Computed values

Pca2_1 ZrO$_2$ (111) slab in vacuum (6 cation layers), polar axis c, 1×2 cell, with 2 × (OH⁻ added on the positive face and H⁺ added on the negative face), doped with 2 Y for Zr and 1 O vacancy per 92 Å² cell, dopants in the outermost cation layer at the polarization's negative face / one-shot HSE06 on r2SCAN+rVV10 orbitals and geometries (remark: not checked against measurements; includes a lasting rearrangement of the host) / solution energy relative to bixbyite Y$_2$O$_3$ and monoclinic ZrO$_2$ -0.621 eV per Y
a free-standing (-111) film of 6 cation layers cut from monoclinic (P21/c) HfO2, with 2 H2O taken up on each face, doped with 2 Y for Hf and 1 O vacancy per 44 Å² cell, dopants in the middle layers / r2SCAN+rVV10 (remark: not checked against measurements) / solution energy relative to bixbyite Y$_2$O$_3$ and monoclinic HfO$_2$ 0.812 eV per Y